Simulation summary

Formula	Case	Method	Remark	Initial-state Zn 1s binding-energy shift (relative to its element's mean in the defect-free film) [eV]
amorphous InGaZnO4 of low density (5.53 g/cm³)	Zn atom (neighbours O at 1.89, 1.95, 2.01 and 2.02 Å; nearest metal In at 2.93 Å), defect-free, quenched sample 8	DFT-r2SCAN	not checked against measurements; a learned potential made the glass	-0.33